First-principles data

bare Ru(0001), surface Ru atom (bonded to 9 Ru, and to C of the adsorbate; 0.1 Å above the adsorbate-free surface's top heavy atom) beside reacted EtI (split into C2H5 (on Ru) and I (on Ru)), coverage 0.99 per nm² by PBEsol ΔSCF on r2SCAN+rVV10 geometries (remark: its lab check passed, but had no case like this; other products may be lower) => core-level Ru 3d5/2 binding energy (from the Fermi level, calibrated to one measured line) 279.70 eV, core-level Ru 3d5/2 binding-energy shift (relative to the substrate's own line) -0.29 eV
bare RuAl(110) surface, surface Ru atom (bonded to H, 6 Al and 4 Ru; level with the adsorbate-free surface's top heavy atom; one of 2 alike) beside reacted SiH2Cl2 (split into ClSi (on Ru), 2 × H (on Ru) and Cl (on Al and Ru)), 1.00 nm⁻² coverage by RPBE ΔSCF on r2SCAN+rVV10 geometries (remark: its lab check passed, but had no case like this; its calibration, in a metal, may not carry over; other products may be lower) => core-level Ru 3d5/2 binding energy (from the Fermi level, calibrated to one measured line) 278.66 eV